orthorhombic LiBC4O8 (space group Pnma) by DFT (r2SCAN) -> elastic modulus c11 32.8 GPa, elastic modulus c12 3.6 GPa, elastic modulus c13 14.9 GPa, elastic modulus c22 62.6 GPa, elastic modulus c23 6.2 GPa, elastic modulus c33 29.5 GPa
Th3In5 (space group Cmcm) by DFT (r2SCAN) -> elastic modulus c11 127 GPa, elastic modulus c12 53.2 GPa, elastic modulus c13 50.6 GPa, elastic modulus c22 127 GPa, elastic modulus c23 54.3 GPa, elastic modulus c33 132 GPa